Computed values

Calculations on NiNbSi (space group Pnma) with RPA@r²SCAN yield a formation energy from the elements of -0.69 eV per atom.

With rev-vdW-DF2, we obtain for NiPt2Sc (space group I4/mmm) a formation energy from the elements of -0.80 eV per atom.

Calculations on Au2Co7 (space group P-31m) with HSE06 (remark: doubtful: it includes the strain energy of another functional's geometry) yield a formation energy from the elements of 0.06 eV per atom.

In experiments on CaWO4 (I41/a), the formation enthalpy is -1645.2 kJ/mol (single crystal, 298 K). With PBEsol, we obtain for scheelite calcium wolframate a formation energy from the elements of -2.70 eV per atom.

Calculations on La6O6SeS2 (space group P-31m) with r²SCAN-L yield a formation energy from the elements of -3.38 eV per atom.

Calculations on Sn3NiCu2 (space group Cmmm) with r2SCAN yield a formation energy from the elements of 0.02 eV per atom.

With vdW-DF, we obtain for NbRuIrCu (space group Pmmm) a formation energy from the elements of -0.24 eV per atom.

Calculations on SrGe2Se3 (space group Immm) with PET-OMAD-S (machine-learned potential) yield a formation energy from the elements of -0.79 eV per atom.

Calculations on Cs2PdBi2 (space group Cmcm) with r2SCAN yield a formation energy from the elements of -0.51 eV per atom.

Calculations on BaSrCo2O6 (space group P4/mmm) (started as P4/mmm) with r2SCAN yield a formation energy from the elements of -1.93 eV per atom.

With MACE-MPA-0 (machine-learned potential), we obtain for AlBN2 (space group P21/m) (remark: doubtful: it includes the strain energy of another functional's geometry) a formation energy from the elements of -0.06 eV per atom.

With BEEF-vdW, we obtain for Ga2Fe2S5 (space group P-3m1) (remark: not the ground state) a formation energy from the elements of -0.48 eV per atom.